First-principles data

When SnReTe4 (P-6m2) (at 3 GPa) is calculated with GGA-PBE, the spin polarisation near the Fermi level is 6.90 % and the largest spin moment on one atom is 0.351 μB.

When Mn$_{2}$PAs (Pmn2$_{1}$) (under biaxial strain of -3% in the (001) plane) is calculated with GGA-PBE, the spin polarisation near the Fermi level is -49.30 % and the largest spin moment on one atom is 1.539 μB.